Calculated properties

DFT (PBEsol) run on Au4PtY5(110) surface (P4/mmm), 10.0 Å film finished: density of states within about 0.2 eV of the Fermi level = 0.797 states/eV per atom
HSE06 hybrid DFT run on Ti5Fe4Ga (P4/mmm) finished: density of states within about 0.2 eV of the Fermi level = 0.219 states/eV per atom